| crystal | space group | case | method | remark | result |
|---|---|---|---|---|---|
| diamond cubic Si | Fd-3m | Al on Si's site next to interstitial Fe, charge +1, spin 2, about Cs symmetry, nucleus: Si with 4 Si at 2.36 to 2.41 Å and 1 Fe at 2.73 Å, 2.73 Å from the atom with the most spin | r²SCAN on HSE06 geometries | - | net spin within the atom's Voronoi cell 0.034 electrons |
| 4H-SiC | P63mc | Al on Si's site, 4H polytype, charge 0, spin 1/2, on the hexagonal site of Si, about C1 symmetry, nucleus: C with 4 Si at 1.88 to 1.90 Å, 3.01 Å from the atom with the most spin | HSE06 | the cell is far too small for this state; sensitive to the k-mesh | net spin within the atom's Voronoi cell 0.057 electrons; site-projected net spin of s character (PAW sphere) 0.002 electrons; integrated p spin density inside the atomic PAW sphere 0.036 electrons |